Q: What does LDA give for the (110) surface of CaSiN2 [I-42d] (3.7 Å film)?
A: The electron affinity χ is 1.9 eV.

Task: estimate the rVV10 result for an ultrathin sheet of rhombohedral PSYZn [R$\bar{3}$m, no. 166] (2 layers thick).
Answer: electron affinity χ 5.3 eV

Task: estimate the PBEsol result for the (110) surface of Al2SiSe [I-42d] (8.0 Å film).
Answer: electron affinity χ 4.4 eV

Q: What does PBEsol give for a (001)-oriented scheelite-type BaMoO$_4$ surface (9.5 Å slab)?
A: The electron affinity χ is 3.0 eV.

Task: estimate the rev-vdW-DF2 result for an ultrathin sheet of monoclinic PtSe$_4$Sn [C2/m, no. 12] (layer count 1).
Answer: electron affinity χ 4.9 eV

Q: What does HSE06 give for a (11-20) film of ZnAlPS (about 13 Å thick (on the ordered crystal's own axes), with N for the outermost P)?
A: The electron affinity χ is 3.2 eV.

Q: What does LDA give for an ultrathin sheet of monoclinic Cl$_4$GeMn [C2/m, no. 12] (layer count 1)?
A: The electron affinity χ is 4.8 eV.

Q: What does SCAN+rVV10 give for a (010)-oriented monoclinic CdHgSe$_3$Zn surface [Cm, no. 8] (8.4 Å slab)?
A: The electron affinity χ is 4.4 eV.

Q: What does r2SCAN give for a (10$\bar{1}$0)-oriented cubic PoY surface [Fm$\bar{3}$m, no. 225] (5.1 Å slab)?
A: The electron affinity χ is 3.3 eV.

Task: estimate the MS0 result for the (10-11) surface of Cs3Bi2Cl9 [P321] (10.8 Å film).
Answer: electron affinity χ 3.1 eV

Task: estimate the r2SCAN result for a (11$\bar{2}$0)-oriented rhombohedral CuInO$_3$ surface [R3m, no. 160] (6.8 Å slab).
Answer: electron affinity χ 5.6 eV

Task: estimate the EV93 result for the (010) surface of SbAlTe3 [P21/m] (4.0 Å film).
Answer: electron affinity χ 3.3 eV

Q: What does r2SCAN+D3(BJ) give for a sheet of AlCl3 [R-3] (1 layer)?
A: The electron affinity χ is 2.0 eV.

Q: What does LDA give for an ultrathin sheet of BiGaSb$_2$Se$_6$?
A: The electron affinity χ is 4.9 eV.

Q: What does r2SCAN give for a (100)-oriented orthorhombic O$_3$Sr surface [Aea2, no. 41] (17.6 Å slab)?
A: The electron affinity χ is 1.5 eV.

Q: What does WC give for Te replacing Se (TeSe) in a sheet of I$_2$Mg$_2$Se (on 1 of 7 sublattice sites)?
A: The electron affinity χ is 3.5 eV.